| Formula | Space group | Theory | Remark | Energy of mixing from Pb2GeTe3 and Pb2GeSe3 in the Immm structure [meV/atom] |
|---|---|---|---|---|
| Pb4Ge2TeSe5 | #12 | DFT (PBEsol) | doubtful: the cell and its end members may not have kept one structure | 3.254 |